vdW-DF3-opt2 run on MoB, (100)-oriented film, ≈8-Å-thick layer finished: work function = 4.69 eV
HSE06 run on AuPd₄Nb₅ (110) surface (P4/mmm), 7.9 Å thick film finished: work function = 4.15 eV
r2SCAN+D3(BJ)-ATM run on SnTi₄C₂P (112̄0) surface (P6̄m2), 7.9 Å thick film finished: work function = 3.96 eV
r2SCAN run on Ti₄CO (110) surface (I4₁md), 4.9 Å thick film finished: work function = 3.33 eV
r2SCAN run on ordered TaW₀.₂Mo₀.₈ (110) surface (P4/mmm), 6.8 Å thick film finished: work function = 4.75 eV
PBEsol run on HfMoGe (Pnma), (001) surface, 16.5 Å film finished: work function = 4.39 eV
r2SCAN run on Mg4La3 (I4/mmm), (101) surface, 10.3 Å film finished: work function = 3.21 eV
r2SCAN run on Pb₂Ti₆O (101̄0) surface (P3̄m1), 10.3 Å thick film finished: work function = 4.09 eV
r2SCAN run on Pd₄Cr (001) surface (I4/m), 5.8 Å thick film (remark: not the ground state) finished: work function = 4.77 eV
r2SCAN run on In₂La₃ (010) surface (Immm), 11.1 Å thick film finished: work function = 4.03 eV
vdW-DF2 run on In₅Ag, (110)-oriented film, ≈9-Å-thick layer finished: work function = 3.92 eV
r2SCAN+D3(BJ)-ATM run on Ga₂V₃TaC₂ (112̄0) surface (P3m1), 5.9 Å thick film finished: work function = 3.82 eV
HSE06 run on MnAgSe₂ (101̄0) surface (P3̄m1), 6.5 Å thick film finished: work function = 5.76 eV
PBEsol run on NiSi, (001)-oriented film, ~8 Å thick, outermost Ni replaced by Co finished: work function = 4.57 eV
PBEsol run on Ir₂Fe (100) surface (C2/m), 9.3 Å thick film (remark: not the ground state) finished: work function = 5.21 eV
SG4 run on ordered Ba₀.₅Sr₀.₅CuSi (112̄0) surface (P3̄m1), 6.1 Å thick film finished: work function = 2.77 eV